Compound	System	Functional	Remark	First moment of the minority-spin W d-derived conduction-band level, measured from the VBM [eV]	Lower edge of the minority-spin W d resonance in the conduction band relative to the valence band maximum [eV]	E_top(W d, minority spin, in CB) − E_VBM [eV]	Occupancy of the minority-spin W d level in the conduction band [%]	Share on W of the minority-spin W d level in the conduction band [%]
InGaZnO4 (R3m) with [W_In] = 4.9×10²⁰ cm⁻³ (4% of all In sites)	Ga, Zn in separate layers, ordered array of neutral dopants, undoped-host r2SCAN cell, site point group 3m, SOC off	LAK on r2SCAN geometries	not checked against measurements; dopant states pin the Fermi level, so the carrier count is an estimate	5.03	4.80	5.60	0.0	42